Mg3Sn in Pm-3m | DFT (PBE) | average volume per atom: 22.7 Å^3/atom
intermetallic ScZr$_{6}$In in Pmmn, no. 59 | DFT (r2SCAN) | E$_{f}$: -0.14 eV per atom